Calculated properties

HISS run on a Ge dangling bond (backed by two Si and one Ge) with added Cl near the interface of SiO2 on relaxed Si0.75Ge0.25(001), 0.9 Å into the Si0.75Ge0.25 from interface 1 (remark: one site in one model; the site was built around H, so may be tight; a lower structure may be missing; not checked against measurements) finished: defect passivation energy with a reservoir of Cl2 molecules and a mid-gap Fermi level in Si0.75Ge0.25 (negative for an exothermic reaction) = -2.14 eV, ΔEr of passivation by HCl releasing 1/2 H2 (ΔEr < 0 exothermic), EF = midgap of Si0.75Ge0.25 = -1.12 eV
DFT-r2SCAN run on (V_O + Cl) complex near the interface of an amorphous Al2O3 layer on ZnO(11-20), d_int = 0.5 Å (in a-Al2O3, from interface #1) (remark: one site in one model; a lower structure may be missing; not checked against measurements) finished: defect passivation energy with a reservoir of Cl2 molecules and a mid-gap Fermi level in ZnO (negative for an exothermic reaction) = -0.10 eV, ΔEr of passivation by HCl releasing 1/2 H2 (ΔEr < 0 exothermic), EF = midgap of ZnO = 0.87 eV